DFT results

omega-hafnium(11$\bar{2}$1) surface; r²SCAN; work function 3.46 eV; vs lab value: Hf (hcp, P63/mmc): work function 3.9 eV (photoemission)